First-principles data

According to detailed balance with unit sticking on r2SCAN+rVV10//rev-vdW-DF2, CH<sub>3</sub>C(CH<sub>2</sub>)CH<sub>3</sub> adsorbed on the Al/Ni-terminated NiAl(110) surface (remark: the same calculation in rev-vdW-DF2 missed its lab check on binding energies) has a common logarithm of the desorption rate coefficient k<sub>des</sub> in s⁻¹ at 200 °C of 10.4, a common logarithm of the desorption rate coefficient k<sub>des</sub> in s⁻¹ at 300 °C of 11.2 and a common logarithm of the desorption rate coefficient k<sub>des</sub> in s⁻¹ at 400 °C of 11.8.
According to r2SCAN+rVV10, a rearranged form of amorphous SiO2 with OH, after replacing 2.8 OH per nm² by Cl (1.45 nm² cell) (remark: a rebuilt layer, which a real surface needn't reach; from a provisional projection; one patch of a glass that a learned potential made) has a ⟨ICOHP⟩ of intact Si–O back bonds before modification (lifted surface Si bearing 1 added Cl) of -9.03 eV and a post-modification average ICOHP of the intact back-bonds to O from a raised surface Si coordinated to 1 added Cl of -8.76 eV.
According to rev-vdW-DF2 with HSE06 band edges, a Hf dopant on an In site in indium monoantimonide-I (each chemical potential set to the energy per atom of the pure element) (remark: an unsure finite-size correction; not checked against measurements) has a formation energy (E<sub>F</sub> = E<sub>g</sub>/2) of 0.67 eV and a thermodynamically stable charge state at E<sub>F</sub> = E<sub>VBM</sub> + E<sub>g</sub>/2 of 1 e.
At the DFT (r2SCAN) level, the 11 non-hydroxyl O atoms (those within 4 Å of the defect) at interstitial H (charge -1; as a hydroxyl; nearest metals Ga at 2.4 Å, Ga at 2.4 Å, In at 2.6 Å, In at 2.7 Å and In at 2.9 Å) in a-InGaZnO<sub>4</sub> model prepared by cooling at 3 K/ps (remark: not checked against measurements; a learned potential made the glass; metals trap two of the electrons, and in HSE06 such forms are almost never as stable as charge +1; without the cell's charged background, about 0.2 eV higher per unit of positive charge) shows an initial-state contribution to the mean oxygen 1s binding-energy shift from the same atoms in the absence of the defect of -0.15 eV.
At the r2SCAN+rVV10 level, a freestanding (-101)-oriented monoclinic HfO<sub>2</sub> (P21/c) thin film with a thickness of 12 cation layers (clean slab) (remark: not checked against measurements; the k-mesh can miss a band edge) shows an E<sub>ea</sub> relative to the bulk conduction-band edge (mean of both sides) of 2.44 eV.
At the optB88-vdW//rev-vdW-DF2 level, the reaction Pt(MeCp)(CH2)(CH3)2* → Pt(MeCp)(CH3)2* + CH2* on Pt(111) (remark: this method puts whole depositions too far uphill) shows a Δ<sub>r</sub>E for separately adsorbed species of -0.44 eV.
At the r2SCAN+rVV10 level, a freestanding (-111)-oriented monoclinic Hf<sub>0.5</sub>Zr<sub>0.5</sub>O<sub>2</sub> (P21/c) thin film with a thickness of 6 cation layers (Hf and Zr ordered on alternating planes, unpassivated) (remark: not checked against measurements; the k-mesh can miss a band edge) shows an ionisation potential averaged over the two faces of 6.83 eV, an E<sub>ea</sub> averaged over the two sides of 2.88 eV and a calculated band gap (counting any surface states) of 4.0 eV.
According to ωB97X-D3(BJ), gaseous ZnCl2 (name: zinc dichloride) has a Hirshfeld charge q(Zn) of 0.56 e and a q<sub>Hirshfeld</sub> per Cl atom of -0.28 e.